First-principles data

formula, space group, theory, theoretical energy gap [eV]
Ga₂S₅, C2/m, rev-vdW-DF2, 1.30